Calculated properties

r2SCAN+rVV10 run on RhHg7As16 (space group P1) finished: cell volume per atom = 24.8 Å3/atom
DFT-r2SCAN run on B6Mn2Y (space group Immm) finished: cell volume per atom = 9.1 Å3/atom